DFT results

Crystal  Space group  System  Theory  Remark  Result
2H-AlN  -  V<sub>N</sub>–Ge<sub>Al</sub>, charge -1, spin 1/2, about Cs symmetry, nucleus: Al with 4 N at 1.89 to 1.90 Å, 3.27 Å from the atom with the most spin, mean of 2 alike  PBEsol on HSE06 geometries  this charge is never the stable one; the sign means little, as η is near 1  e²qQ/h of ²⁷Al -1.76 MHz
θ-Al<sub>2</sub>O<sub>3</sub>  C2/m, No. 12  V<sub>Al</sub>–Ga<sub>Al</sub>, charge -2, spin 1/2, on the Al site with 4 O at a mean 1.77 Å and the Al site with 4 O at a mean 1.77 Å, about C1 symmetry, nucleus: Al with 6 O at 1.85 to 2.02 Å, 1.9 Å from the atom with the most spin  DD-PBE0 on HSE06 geometries  -  e²qQ/h of ²⁷Al 3.25 MHz; spin-up minus spin-down electron count in the atom's Voronoi cell -0.005 electrons